crystal & space group & case & method & remark & calculated minimum direct band gap [eV] \\
\hline
GeSi3C3Sn & Cm & +2% uniaxial strain along [100] & DFT (PBEsol) & doubtful: the gap is so narrow that the bands may be crossed or inverted & 0.206 \\